crystal & space group & case & method & electronic DOS in a window of about ±0.4 eV centered on the Fermi energy [states/eV per atom] \\
\hline
LaIrAs2 & #166 & As_{Ir}× defect, 32-atom cell & PBEsol & 0.238 \\
Co3ZnGa2 & #123 & - & HISS & 0.189 \\